Simulation summary

In the lab, Cu2SnS3 (cubic, F-43m) shows a density of 4.69 g/cm³ (X-ray density). Within DFT-PBEsol, Cu2SnS3 (dicopper tin trisulfide) (space group #164) is found to have a ρ_calc of 5.790 g/cc, an average nearest-neighbor distance of 2.500 Å, an a of 3.618 Å, a lattice parameter c of 8.652 Å and an average Cu-site bond length (6 nearest neighbors) of 2.474 Å.
Al6InP7 (space group #160) was studied in DFT-PBEsol, where its mh* (harmonic average over directions) equals 0.387 m_e.
Sn3ZrSe8 (space group #164) (+2.25% shear deformation between [11-20] and [0001]) was studied in SCAN+rVV10, where its total energy per atom referenced to zero strain equals 0.483 meV/atom and its σ_shear equals 0.264 GPa.
Within BEEF-vdW, TiMo2VTe8 (space group Pmm2) is found to have a magnetic moment of 0.1 μB per atom.
Within MACE-MPA-0 (machine-learned potential), NiCuAl4 (space group C2/m) is found to have a polycrystalline shear modulus in the Voigt-Reuss-Hill approximation of 31.08 GPa, a Young's modulus E in the Hill approximation of 85.49 GPa, a Poisson's ratio νH in the Hill approximation of 0.375, a polycrystalline longitudinal elastic wave velocity vl of 5.833 km s⁻¹, a polycrystalline transverse sound velocity of 2.605 km s⁻¹ and a θD from elastic constants of 363.8 K.
CuSr2O2ClI (space group #107) was studied in PET-OMat-S (machine-learned potential), where its elastic modulus C44 equals 10.93 GPa, its Poisson's ratio νH in the Hill approximation equals 0.255, its polycrystalline longitudinal elastic wave velocity vl equals 3.597 km s⁻¹, its polycrystalline transverse sound velocity equals 2.062 km s⁻¹ and its θD from elastic constants equals 245.5 K.
cubic VSrO3 was studied in DFT (LDA), where its electronic density of states near the Fermi level (within about 0.2 eV) equals 0.304 states/eV per atom.
TlAgMnSnCl6 (space group R3) (on the lattice of TlAgMnSnBr6) was studied in MS2, where its magnetic moment equals 0.5 μB per atom.
Ag2SrGeS2Se2 (space group #1) (P1 chemical order, 56% hetero-pairs) was studied in hybrid DFT (HSE06), where its calculated VBM–CBM gap equals 1.2 eV.
Within rSCAN, SnPb4STe4 (space group #139) is found to have an electron band mass of 0.26 m_e.
Within PET-MAD-S 1.6 (machine-learned potential), Cs2NaScCl6 double perovskite (space group Fm-3m) (+1% biaxial strain in the (001) plane) is found to have a total energy per atom referenced to zero strain of 0.882 meV/atom and a mean in-plane stress σ∥ (positive = tensile) of 0.468 GPa.
Within DFT (r2SCAN), Zn6FeIr (space group #25) (remark: not the ground state) is found to have an electronic density of states near the Fermi level (within about 0.2 eV) of 0.372 states/eV per atom, a spin polarization around the Fermi energy of -32.35 %, a polycrystalline shear modulus in the Voigt-Reuss-Hill approximation of 54.26 GPa, a Young's modulus E in the Hill approximation of 143.3 GPa, a maximum atom-resolved spin moment of 2.708 μB and a Poisson's ratio νH in the Hill approximation of 0.320.
Within SevenNet-0 (machine-learned potential), Y8S3 (space group #166) is found to have an incompressibility of 56 GPa.
Within DFT (LDA), NiCO5 (space group P1) (spins up-down-up-down) is found to have a calculated VBM–CBM gap of 0.3 eV.
Zr3Co2Sn3 (space group P-62m) was studied in DFT (r2SCAN), where its calculated VBM–CBM gap equals 0.0 eV.
In2Li2SiS6 (space group #9) was studied in r2SCAN+D3(BJ)-ATM, where its E_form equals -1.1 eV atom⁻¹.
Within DFT-PBEsol, rock-salt HgS (space group Fm-3m) is found to have an electronic density of states near the Fermi level (within about 0.2 eV) of 0.448 states/eV per atom, an average electron speed at the Fermi level of 5.754 10⁵ m/s, an elastic modulus C11 of 110.0 GPa, an elastic modulus C12 of 68.01 GPa and an elastic modulus C44 of 24.15 GPa.
C4MnNTe5 (space group #15) was studied in r2SCAN+D3(BJ), where its calculated VBM–CBM gap equals 0.0 eV.
Within hybrid DFT (HSE06), Ga2Ir3Ti (space group #123) (under 5 GPa pressure) is found to have an average volume per atom of 14 Å3/atom.
In the lab, unstrained MoAs2 (C2/m) shows a band gap of 0 eV (a metal, no gap). MoAs2 (molybdenum diarsenide) (space group #12) (+3.6% (001) biaxial strain) was studied in DFT (r2SCAN), where its calculated VBM–CBM gap equals 0.0 eV.
Within DFT (r2SCAN), GaIn2Sc9N3 (space group #164) (fixed Ti9In2GaN3 cell) is found to have an average nearest-neighbor distance of 2.249 Å and an average Sc-site bond length (2 nearest neighbors) of 2.080 Å.
Sc2Sb2Se3Te3 (space group Pm) (at 4 GPa) was studied in DFT (r2SCAN), where its a equals 6.892 Å, its unit cell dimension b equals 3.977 Å, its lattice parameter c equals 9.894 Å, its ρ_calc equals 6.019 g/cc and its average nearest-neighbor distance equals 2.731 Å.
NiCo3 (space group #187) (-0.5% (0001) biaxial strain) was studied in DFT-PBEsol, where its a equals 2.450 Å, its lattice parameter c equals 7.997 Å, its ρ_calc equals 9.407 g/cc, its average nearest-neighbor distance equals 2.444 Å, its shortest Ni–neighbor distance in the first coordination shell equals 2.450 Å and its maximum first-shell bond length around nickel equals 2.456 Å.
Within DFT (r2SCAN), InAlB2N4 (space group P3m1) is found to have a calculated direct gap Eg,dir of 1.094 eV.